Calculated properties

[DD-PBE0 on HSE06 geometries] rutile SnO2 in P42/mnm, Ni on Sn's site, charge -2, spin 1, about D2h symmetry, nucleus: Sn with 6 O at 2.01 to 2.10 Å, 3.14 Å from the atom with the most spin, mean of 2 alike (remark: the isotropic part lacks core polarization): isotropic component of the tin-119 hyperfine tensor = 31.6 MHz, anisotropic ¹¹⁹Sn hyperfine coupling constant b (A∥ = a + 2b) = 1.08 MHz